Computed values

## Al7Sb5As2 [#160], biaxially strained by +1% in the (0001) plane
TASK results
harmonic mean of the directional hole effective masses: 0.297 mₑ

## SrMnSeO6 [#149]
GGA-PBEsol results
harmonic mean of the directional hole effective masses: 3.273 mₑ
arithmetic mean of the Voigt and Reuss shear moduli: 55.57 GPa
VRH-averaged elastic modulus E: 143.7 GPa
elastic modulus C11: 250.6 GPa
elastic modulus C12: 108.9 GPa
elastic modulus C13: 61.41 GPa

## Li2N2C2SO [#6]
rev-vdW-DF2 results
remark: doubtful
harmonic mean of the directional hole effective masses: 1.032 mₑ

## CS2 [#64], at p = 4 GPa
rVV10 results
remark: doubtful
harmonic mean of the directional hole effective masses: 0.753 mₑ